Compound  Space group  Case  Functional  Distance from the Ba atom to its nearest neighbour, Si (charge +5) [Å]  Displacement of the Ba atom from the lattice site (charge +5) [Å]  Distance from the Ba atom to its nearest neighbour, Si (charge +4) [Å]  Displacement of the Ba atom from the lattice site (charge +4) [Å]  Distance from the Ba atom to its nearest neighbour, Si (charge +3) [Å]  Displacement of the Ba atom from the lattice site (charge +3) [Å]
4H-SiC  P63mc  Ba on C's site, on the 2b site with 4 Si neighbours at a mean 1.88 Å  HSE  2.70  0.04  2.69  0.12  2.72  0.06